First-principles data

compound; symmetry; case; functional; result
BiSb3SeTe5; Cm; freestanding sheet, 1L nanosheet; PET-MAD-S 1.6+D3(BJ) (machine-learned potential); formation enthalpy -0.2 eV/atom
Ag; Fm-3m; substitutional Fe dopant, 1 out of 27; DFT (PBEsol); "cell parameter a 4.038 Å; average distance from the impurity site to the 12 nearest atoms 2.826 Å; relative change in volume per atom -0.859 %"
CdBe4S3Se2; R3m; (11-20) surface plane, film thickness 5.4 Å; hybrid DFT (HSE06); calculated min. direct gap 3.458 eV
YScTa2O8; P2; neutral O self-interstitial, 24 atoms per supercell, pure elements as reference; DFT (PBE); E_form 1.3 eV